Computed values

| Compound | Space group | Case | Theory | Remark | Enthalpy of formation [eV/atom] | measured |
|---|---|---|---|---|---|---|
| trigonal Nb4Co6SiGe | No. 164 | 1 + 1 superlattice | r2SCAN meta-GGA | - | -0.3 | - |
| boron monoselenide | - | sheet | r2SCAN+rVV10 | - | -0.2 | - |
| hexagonal BaCo3Pb2 | No. 191 | - | PET-OMat-S (machine-learned potential) | - | 0.3 | - |
| Ti4MoCo3 | P4/mmm | - | r2SCAN meta-GGA | doubtful: it includes the strain energy of another functional's geometry | -0.2 | - |
| CoPt3 | Pm-3m | - | PET-OMat-S (machine-learned potential) | - | -0.1 | - |
| rhombohedral Hf3Ti3Te4Se2 | No. 155 | 2 + 2 superlattice | PET-MAD-S 1.6 (machine-learned potential) | - | -0.9 | - |
| LiSmSe2 | R-3m | - | r2SCAN meta-GGA | - | -1.8 | - |
| monoclinic Ba2LiCuAs2 | No. 12 | 1 + 1 superlattice | r2SCAN-L | doubtful: it includes the strain energy of another functional's geometry | -0.9 | - |
| MgPt2Si2 | Cmcm | - | DFT (PBEsol) | - | -0.7 | - |
| Ti2AgAu | Pmm2 | 1 + 1 superlattice | AM05 | doubtful: it includes the strain energy of another functional's geometry | -0.2 | - |
| orthorhombic CoSeS | No. 31 | - | HSE06 hybrid DFT | doubtful: it includes the strain energy of another functional's geometry | -0.4 | - |
| ScCo2AlGa | Cmme | 2 + 2 superlattice | r2SCAN meta-GGA | - | -0.3 | - |
| tetragonal ReB | No. 141 | - | r2SCAN meta-GGA | - | -0.1 | - |
| galena (lead sulphide) | - | - | SevenNet-0 (machine-learned potential) | - | -0.5 | formation enthalpy = -99 kJ/mol (298 K) |
| α-iron disilicide | - | - | SCAN | - | -0.3 | formation enthalpy = -0.269 eV/atom (tetragonal) |
| tetragonal TaNb2WGa2 | No. 99 | 2 + 2 superlattice | r2SCAN meta-GGA | - | -0.1 | - |